DFT results

| Compound | Symmetry | Case | Functional | Conduction band minimum below the vacuum level [eV] | lab value |
|---|---|---|---|---|---|
| CdTe(110) slab | - | 7.0 Å film | RPBE | 3.65 | CdTe (cubic, F-43m): electron affinity 4.28 eV |
| Y$_{2}$ScNbO$_{7}$(010) slab | Cm | 9.6 Å film | PBE | 1.88 | - |
| Ruddlesden–Popper Cs$_{2}$CdCl$_{4}$(100) slab | - | 8.1 Å film | PBE | 2.81 | - |
| ordered InSe$_{0.5}$S$_{0.5}$ | P$\bar{3}$m1 | nanosheet, 2 layers | PBE+D3(BJ) | 4.50 | - |
| ordered Al$_{0.75}$In$_{0.25}$P$_{0.5}$Sb$_{0.5}$(010) slab | Cm | 4.2 Å film | r2SCAN | 3.63 | - |
| cubic AlP(110) slab | - | 13.6 Å film | PBE+D3(BJ) | 4.68 | - |
| cubic BaF$_{2}$(111) slab | Fm$\bar{3}$m | 18.0 Å film | PBEsol | 1.12 | - |
| BN | Fmm2 | nanosheet, 1 layer | r2SCAN | 0.80 | BN (cubic, F-43m): electron affinity -0.3 eV |